We ran r2SCAN on Au5ZnSi in P4/mmm and found that its calculated electronic band gap is 0.0 eV.

We ran r2SCAN on MgSc3Zr2N6 in C2/m and found that its calculated electronic band gap is 0.0 eV.